When FeNaS2 (P2_1/c) is calculated with r2SCAN, the formation enthalpy is -0.9 eV/atom.
When Mn3Ti3BP2 (P-62m) is calculated with r2SCAN, the shear elastic modulus is 128 GPa and the E-modulus is 296 GPa.